Simulation summary

When an O atom (bonded to 1 Ga and 3 Zn; 2.89 Å from the defect) at an O vacancy holding one H (charge -1; as H on metal; the missing O was bonded to 1 Ga and 2 Zn; nearest metals Ga at 1.8 Å, Zn at 2.0 Å, Zn at 2.7 Å, Ga at 3.0 Å and Ga at 3.3 Å) in amorphous InGaZnO4 generated with a cooling rate of 3 K/ps is calculated with HSE06 on r2SCAN geometries (remark: such values missed their lab check; a learned potential made the glass; metals trap two of the electrons, and in HSE06 such forms are almost never as stable as charge +1; includes a lasting rearrangement of the glass), the ¹⁷O quadrupole coupling C_Q (eQV_zz/h) is 2.37 MHz.